Computed values

| Formula | Symmetry | Case | Functional | Remark | Result | lab value |
|---|---|---|---|---|---|---|
| (100)-oriented HfMoO5 surface | No. 31 | 7.7 Å slab | PBE0@PBE | - | ionization potential (IP) 8.60 eV | - |
| (11-20)-oriented FePt surface | No. 166 | 5.4 Å slab | PBEsol | - | net magnetization 1.67 μB/atom | - |
| (11-20)-oriented BaS surface | No. 194 | 8.7 Å slab | PBE | - | calculated band gap Eg 2.12 eV | bulk BaS (rock salt, Fm-3m): band gap = 3.78 eV (indirect) |
| (100)-oriented alpha-CdSO4 surface | No. 31 | 6.5 Å slab | PBE+D3 | - | ionization potential (IP) 7.64 eV | - |
| (10-10)-oriented hexagonal InN surface | - | 12.2 Å slab | PBE | - | EA 4.79 eV | InN (P63mc): electron affinity = 5.8 eV |
| L10 AgPd | - | - | PBEsol | - | shear sound speed (polycrystalline) 2.053 km s⁻¹; θD from the mean sound velocity 276.0 K | - |
| (11-20)-oriented ordered Ge0.5Sn0.5S0.5Se0.5 surface | No. 160 | 8.0 Å slab | HSE06@PBE | - | EA 3.69 eV | - |
| (111)-oriented Cs2SnI6 double perovskite surface | - | 13.9 Å slab | AM05 | - | EA 5.02 eV | - |
| BaLiTeF | No. 129 | - | SevenNet-l3i5+D3(BJ) (machine-learned potential) | - | mean atomic volume 24.1 A^3/atom | - |
| CdAsTe3 | No. 12 | - | PBE+D3(BJ) | - | D_calc 6.121 g cm⁻³; average nearest-neighbor distance 2.652 Å; unit-cell edge length a 7.029 Å; unit-cell parameter b 12.23 Å; lattice parameter c 7.552 Å; angle β between the conventional lattice vectors a and c 107.6 ° | - |
| karelianite (V2O3) | - | (0001) surface plane, 7.1 Å slab | LDA | - | electronic density of states near the Fermi level (within about 0.2 eV) 0.905 states/eV per atom; maximum site-projected spin moment 0.000 Bohr magnetons | - |
| (010)-oriented ordered Hf0.5Ti0.5Se2 surface | No. 7 | 19.4 Å slab | PBEsol | - | ionization potential (IP) 5.69 eV | - |
| ordered Ga0.25Al0.75Sb0.5As0.5 | No. 38 | - | optB88-vdW | doubtful: it includes the strain energy of another functional's geometry | mixing energy relative to GaAl3As4 and GaAl3Sb4 in the Amm2 structure 33.62 meV atom⁻¹ | - |
| ordered Mg0.75Hg0.25S0.5Se0.5 | No. 25 | - | HSE06@PBE | - | calculated largest energy gap near the Fermi level 2.215 eV; calculated occupied-unoccupied gap 2.215 eV | - |
| (10-11)-oriented Sn4As3 surface | No. 166 | 3.5 Å slab | r2SCAN | doubtful: it includes the strain energy of another functional's geometry | specific surface energy 0.56 J/m2 | - |
| Ge2SiC | P-4m2 | neutral C-on-Si antisite, 32-atom cell, from the pure elements | PBEsol | - | formation energy 0.59 eV | - |
| (001)-oriented alpha-cristobalite SiO2 surface | No. 92 | 7.1 Å slab | vdW-DF-cx | - | EA 4.70 eV | SiO2 (amorphous): electron affinity = 0.9 eV (298 K) |
| In2SnSiO7 | Cm | - | PBEsol | - | effective mass of electrons 0.27 m_0 | - |
| Pt4Ni4Ge3Si5 | Pm | Ga substituting for Pt (site 2 of 4), 12.5% Ga | PBEsol | - | unit-cell edge length a 5.317 Å; unit-cell parameter b 3.572 Å; lattice parameter c 11.80 Å; average distance from the dopant site to its 10 nearest neighbors 2.710 Å; volume change per atom 0.945 % | - |
| BaCdAs2O7 | No. 2 | - | MACE-MPA-0 (machine-learned potential) | - | heat of formation -1.83 eV/atom | - |
| wurtzite AlP | - | substitutional Ge on the P site, 1 in every 18 substituted | PBE+D3(BJ) | - | calculated largest energy gap near the Fermi level 1.761 eV; calculated occupied-unoccupied gap 0.000 eV | undoped AlP (phase not stated): band gap = 2.45 eV (approximate) |
| (100)-oriented ordered Mg0.5Zn0.5O surface | No. 31 | 6.5 Å slab | HSE06@PBE | - | EA 3.25 eV | - |
| (010)-oriented Ga2InP2As surface | No. 44 | 12.0 Å slab | PBE | - | calculated band gap Eg 0.65 eV | - |
| (010)-oriented K2PtS2 surface | No. 71 | 13.7 Å slab | LDA | - | EA 3.68 eV | - |